SiO2(101) (α-cristobalite, 4.9 single silanols/nm²), reaction O-Ta(NMe2)2(OH)2* + H2O → O-Ta(NMe2)(OH)3* + HNMe2 (co-reactant's ligand exchange; following O-H* + Ta(NMe2)5 → O-Ta(NMe2)4* + HNMe2 and then O-Ta(NMe2)4* + H2O → O-Ta(NMe2)3(OH)* + HNMe2 and then O-Ta(NMe2)3(OH)* + H2O → O-Ta(NMe2)2(OH)2* + HNMe2; the grafted Ta is bonded to one O and one OH of the surface), simulation cell of area 1.63 nm² by HSE06-D3(BJ)//r²SCAN+rVV10 (remark: r2SCAN+rVV10 missed its lab check on barriers) → activation energy E_a measured from the adsorbed state 0.44 eV, barrier height measured from the separated reactants -0.31 eV, reverse activation barrier E_a,r with respect to the adsorbed products 1.07 eV, overall ΔE‡ including the desorption step (greatest rise from any state to any that follows it) 1.31 eV
H-covered Si(110) surface, apart from the reacting sites, reaction GeH4(g) → GeH3* + H* (dissociative adsorption) at two top atoms that face each other across a trough (bare Si and bare Si), surface supercell of 1.25 nm² by rev-vdW-DF2//r²SCAN+rVV10 (remark: r2SCAN+rVV10 missed its lab check on barriers; a barrierless path may exist; the saddle may be that of another motion) → E_a from the adsorbed state 0.01 eV, E_TS − E(separated reactants) -0.27 eV, reverse activation energy 2.20 eV, energetic span δE, max(E_j − E_i) with state j after state i 0.01 eV
Ge(110) surface with each topmost Ge atom bonded to one H atom, etch step (*Ge)(*GeH)2GeF + HF(g) → (*GeH)2GeF2 + *GeH (HF breaking the Ge-Ge back bond), in-plane cell area of 1.36 nm² by rev-vdW-DF2//r²SCAN+rVV10 (remark: r2SCAN+rVV10 missed its lab check on barriers) → E_a (from the adsorbed state) 1.63 eV, energy of the transition state with respect to the infinitely separated reactants 1.24 eV, reverse activation energy 1.26 eV